Calculated properties

DFT-r2SCAN gives chalcopyrite CdSnP2 [I-42d, no. 122] an elastic constant C33 of 90.78 GPa, an elastic constant C44 of 43.37 GPa, a Poisson's ratio (Hill average) of 0.290, a longitudinal speed of sound in a polycrystal of 4.750 km/s, a transverse speed of sound in a polycrystal of 2.582 km/s and an elastic Debye temperature of 291.2 K. As measured, it has a Debye temperature of 264 K (chalcopyrite).

DFT-HSE06 gives VTi2SiC4 [P3m1, no. 156] an elastic constant C33 of 338.1 GPa, an elastic constant C44 of 44.02 GPa, a Poisson's ratio (Hill average) of 0.340, a longitudinal speed of sound in a polycrystal of 8.695 km/s, a transverse speed of sound in a polycrystal of 4.287 km/s and an elastic Debye temperature of 629.6 K.

DFT-PBEsol gives Rh4IrAl5 [P4/mmm, no. 123] an elastic constant C33 of 341.0 GPa, an elastic constant C44 of 121.6 GPa, a Poisson's ratio (Hill average) of 0.285, a longitudinal speed of sound in a polycrystal of 6.268 km/s, a transverse speed of sound in a polycrystal of 3.435 km/s and an elastic Debye temperature of 482.9 K.

DFT-PBEsol predicts that BaPtTe [P-6m2] has an elastic constant C33 of 76.51 GPa, an elastic constant C44 of 28.05 GPa, a Poisson's ratio (Hill average) of 0.315, a longitudinal speed of sound in a polycrystal of 3.351 km/s, a transverse speed of sound in a polycrystal of 1.740 km/s and an elastic Debye temperature of 190.8 K.

DFT-PBEsol predicts that TiMoCAs [P6_3mc, no. 186] has an elastic constant C33 of 315.9 GPa, an elastic constant C44 of 169.8 GPa, a Poisson's ratio (Hill average) of 0.263, a longitudinal speed of sound in a polycrystal of 7.045 km/s, a transverse speed of sound in a polycrystal of 3.994 km/s and an elastic Debye temperature of 564.0 K.

DFT-HSE06 gives Ba2LiAuAs2 [P-6m2] an elastic constant C33 of 70.74 GPa, an elastic constant C44 of 28.81 GPa, a Poisson's ratio (Hill average) of 0.222, a longitudinal speed of sound in a polycrystal of 3.733 km/s, a transverse speed of sound in a polycrystal of 2.232 km/s and an elastic Debye temperature of 244.3 K.

DFT-PBEsol gives Y3Pd2Zn [P4/mmm, no. 123] an elastic constant C33 of 127.6 GPa, an elastic constant C44 of 36.19 GPa, a Drude plasma energy (mean over directions) of 4.359 eV, a Drude plasma energy (in the basal plane) of 4.878 eV, a Drude plasma energy (along c) of 3.066 eV and a resistivity times mean free path, ρλ (mean over directions) of 12.75 10⁻¹⁶ Ω m².

DFT-PBEsol gives NbMo4 [R-3m] an elastic constant C33 of 391.8 GPa, an elastic constant C44 of 135.8 GPa, a Poisson's ratio (Hill average) of 0.306, a longitudinal speed of sound in a polycrystal of 6.430 km/s, a transverse speed of sound in a polycrystal of 3.402 km/s and an elastic Debye temperature of 452.1 K. In the lab, Nb0.2Mo0.8 (alloy, bcc, Im-3m) shows a Debye temperature of 461 K (calorimetric).

HISS predicts that YRh2NiB [P4/mmm] has an elastic constant C33 of 325.7 GPa, an elastic constant C44 of 69.93 GPa, a Poisson's ratio (Hill average) of 0.299, a longitudinal speed of sound in a polycrystal of 5.980 km/s, a transverse speed of sound in a polycrystal of 3.202 km/s and an elastic Debye temperature of 445.8 K.

DFT-PBEsol gives Sr2NiCuSb2 [P-6m2, no. 187] an elastic constant C33 of 73.77 GPa, an elastic constant C44 of 31.13 GPa, a Drude plasma energy (mean over directions) of 3.193 eV, a Drude plasma energy (in the basal plane) of 3.881 eV, a resistivity times mean free path, ρλ (mean over directions) of 26.34 10⁻¹⁶ Ω m² and a resistivity times mean free path, ρλ (in the basal plane) of 18.71 10⁻¹⁶ Ω m².

DFT-PBEsol gives VNb3C2N2 [P4/mmm, no. 123] an elastic constant C33 of 692.0 GPa, an elastic constant C44 of 142.8 GPa, a Poisson's ratio (Hill average) of 0.254, a longitudinal speed of sound in a polycrystal of 8.708 km/s, a transverse speed of sound in a polycrystal of 5.003 km/s and an elastic Debye temperature of 760.6 K.

DFT-PBEsol gives Pd4GeSi [P4mm] an elastic constant C33 of 330.2 GPa, an elastic constant C44 of 41.28 GPa, a Drude plasma energy (mean over directions) of 3.188 eV, a Drude plasma energy (in the basal plane) of 3.284 eV, a Drude plasma energy (along c) of 2.987 eV and a resistivity times mean free path, ρλ (mean over directions) of 32.40 10⁻¹⁶ Ω m².

DFT-PBEsol predicts that KLiTe [P-6m2, no. 187] has an elastic constant C33 of 30.16 GPa, an elastic constant C44 of 8.36 GPa, a Poisson's ratio (Hill average) of 0.238, a longitudinal speed of sound in a polycrystal of 3.394 km/s, a transverse speed of sound in a polycrystal of 1.991 km/s and an elastic Debye temperature of 209.2 K.

DFT-PBEsol gives Cs2LiOCl [P4/mmm, no. 123] an elastic constant C33 of 75.46 GPa, an elastic constant C44 of 8.33 GPa, a Poisson's ratio (Hill average) of 0.277, a longitudinal speed of sound in a polycrystal of 3.323 km/s, a transverse speed of sound in a polycrystal of 1.847 km/s and an elastic Debye temperature of 205.0 K.

DFT-PBEsol predicts that Zr2TiZn [P4_2/mmc, no. 131] has an elastic constant C33 of 212.6 GPa, an elastic constant C44 of 50.08 GPa, a Poisson's ratio (Hill average) of 0.272, a longitudinal speed of sound in a polycrystal of 5.295 km/s, a transverse speed of sound in a polycrystal of 2.963 km/s and an elastic Debye temperature of 371.2 K.

DFT-PBEsol predicts that LiSrSb [P4/nmm, no. 129] has an elastic constant C33 of 47.91 GPa, an elastic constant C44 of 26.33 GPa, a Poisson's ratio (Hill average) of 0.214, a longitudinal speed of sound in a polycrystal of 3.956 km/s, a transverse speed of sound in a polycrystal of 2.386 km/s and an elastic Debye temperature of 262.2 K.

DFT-PBEsol gives Ca2LaBiO6 [R-3, no. 148] an elastic constant C33 of 152.8 GPa, an elastic constant C44 of 55.59 GPa, a Poisson's ratio (Hill average) of 0.285, a longitudinal speed of sound in a polycrystal of 5.705 km/s, a transverse speed of sound in a polycrystal of 3.127 km/s and an elastic Debye temperature of 418.5 K.

DFT-PBEsol gives SrPtZn [P-6m2, no. 187] an elastic constant C33 of 67.77 GPa, an elastic constant C44 of 27.22 GPa, a Drude plasma energy (mean over directions) of 4.833 eV, a Drude plasma energy (in the basal plane) of 5.323 eV, a Drude plasma energy (along c) of 3.660 eV and a resistivity times mean free path, ρλ (mean over directions) of 16.94 10⁻¹⁶ Ω m².

DFT-PBEsol gives KNa2Sb [R3m, no. 160] an elastic constant C33 of 14.78 GPa, an elastic constant C44 of 4.37 GPa, a Poisson's ratio (Hill average) of 0.227, a longitudinal speed of sound in a polycrystal of 3.114 km/s, a transverse speed of sound in a polycrystal of 1.850 km/s and an elastic Debye temperature of 185.2 K.

DFT-PBEsol predicts that ZnY2GeO6 [R-3] has an elastic constant C33 of 204.8 GPa, an elastic constant C44 of 38.51 GPa, a Poisson's ratio (Hill average) of 0.348, a longitudinal speed of sound in a polycrystal of 5.788 km/s, a transverse speed of sound in a polycrystal of 2.793 km/s and an elastic Debye temperature of 418.8 K.

DFT-HSE06 predicts that Co2In2Ge [P-3m1] has an elastic constant C33 of 163.6 GPa, an elastic constant C44 of 85.54 GPa, a Poisson's ratio (Hill average) of 0.304, a longitudinal speed of sound in a polycrystal of 4.866 km/s, a transverse speed of sound in a polycrystal of 2.582 km/s and an elastic Debye temperature of 343.3 K.

DFT-PBEsol predicts that ZrPt6Al [P4/mmm, no. 123] has an elastic constant C33 of 351.6 GPa, an elastic constant C44 of 124.5 GPa, a Poisson's ratio (Hill average) of 0.323, a longitudinal speed of sound in a polycrystal of 4.678 km/s, a transverse speed of sound in a polycrystal of 2.391 km/s and an elastic Debye temperature of 321.5 K.

DFT-PBEsol gives CsScSe2 [R3m, no. 160] an elastic constant C33 of 94.72 GPa, an elastic constant C44 of 23.31 GPa, a Poisson's ratio (Hill average) of 0.258, a longitudinal speed of sound in a polycrystal of 3.875 km/s, a transverse speed of sound in a polycrystal of 2.213 km/s and an elastic Debye temperature of 241.1 K.

DFT-PBEsol gives Pb2Si [I-4m2, no. 119] an elastic constant C33 of 50.60 GPa, an elastic constant C44 of 16.76 GPa, a Poisson's ratio (Hill average) of 0.354, a longitudinal speed of sound in a polycrystal of 2.770 km/s, a transverse speed of sound in a polycrystal of 1.316 km/s and an elastic Debye temperature of 137.0 K.